Computed values

Q: What does rev-vdW-DF2 give for the band of the Si-H stretch of SiH bonded to three Si (2 modes per cell) at the reacting site after the step SiH3Cl(g) → SiH3* + Cl* (at two bonded surface atoms (bare Si and bare Si)) on otherwise H-terminated Si(110) (simulation cell of 1.3 nm²) (remark: not checked against measurements; the product may have lower forms)?
A: The absolute IR intensity A per cell (E-field perpendicular to the surface) is 12 km/mol.

Q: What does rev-vdW-DF2 give for the band of the symmetric Si-Cl stretch of Cl bonded to Si (one mode per cell) at the reacting site after the step O-H* + Si2Cl6 → O-Si(SiCl3)Cl2* + HCl (SiCl3 = trichlorosilyl) on amorphous SiO₂ slab bearing 4.1 OH per square nanometer of surface (simulation cell of 1.5 nm²) (remark: not checked against measurements; one small patch, and a learned potential made the glass; the product may have lower forms; less sure, as it couples to atoms that were held)?
A: The absolute IR intensity A per cell (E-field perpendicular to the surface) is 23 km/mol.